At the r2SCAN and r2SCAN+rVV10 level, ordered GeSe0.5S1.5 in Cm, no. 8 (remark: signs depend on the cell's orientation) shows a Pockels coefficient (r31) of 0.09 pm/V, a Pockels coefficient (r13) of -0.08 pm/V, a Pockels coefficient (r62) of -0.07 pm/V and a Pockels coefficient (r21) of -0.02 pm/V.